[DFT (r2SCAN)] ZrCu4Zn [F-43m]: V/N = 13.6 A^3/atom
[r2SCAN+rVV10] AsP [P21/m]: V/N = 23.5 A^3/atom
[DFT (r2SCAN)] YSnGe2 [P4/mmm]: V/N = 21.9 A^3/atom
[r2SCAN+U] RaYCuFeO5 [P4mm]: V/N = 13.3 A^3/atom
[r2SCAN+rVV10] Mg2PbRb3Cl9 [P-3m1]: V/N = 27.8 A^3/atom
[DFT (r2SCAN)] CuPtSr6 [P-31c]: V/N = 43.6 A^3/atom
[DFT (r2SCAN)] Al2Hf [Fd-3m]: V/N = 17.1 A^3/atom
[DFT (r2SCAN)] Sc6MnAl2 [P-62m]: V/N = 21.7 A^3/atom
[DFT (r2SCAN)] Ir13Ni3 [Amm2]: V/N = 13.7 A^3/atom
[DFT (r2SCAN)] InAu5Eu [I-4m2]: V/N = 20.4 A^3/atom
[r2SCAN+U] ZnMg6CuO8 [P4/mmm]: V/N = 9.4 A^3/atom
[r2SCAN+rVV10] C14H28N4O18S2V2 [P-1]: V/N = 8.7 A^3/atom
[DFT (r2SCAN)] SrAu2F8 [Pnnm]: V/N = 16.7 A^3/atom
[DFT (r2SCAN)] RuTa3Zr2 [P63/mmc]: V/N = 19.3 A^3/atom
[r2SCAN+rVV10] C26H34N2O4 [P-1]: V/N = 8.2 A^3/atom
[DFT (r2SCAN)] Mg4Sb2O9 [P-1]: V/N = 10.9 A^3/atom
[DFT (r2SCAN)] Ag2Al2GeO6 [C2/m]: V/N = 11.9 A^3/atom
[r2SCAN+U] Cr2SiO6 [Pnnm]: V/N = 9.5 A^3/atom
[DFT (r2SCAN)] Ga2Zn2Au3 [C2/m]: V/N = 17.2 A^3/atom
[DFT (r2SCAN)] Al6Ir5Mn [Cmmm]: V/N = 13.2 A^3/atom
[DFT (r2SCAN)] CoPuSb [F-43m]: V/N = 21.8 A^3/atom
[r2SCAN+rVV10] Cs2Rb2BeSb2 [R-3m]: V/N = 46.9 A^3/atom
[r2SCAN+rVV10] PaMnTlSe4 [P21/m]: V/N = 27.0 A^3/atom
[r2SCAN+rVV10] C14H18O8 [P21]: V/N = 8.9 A^3/atom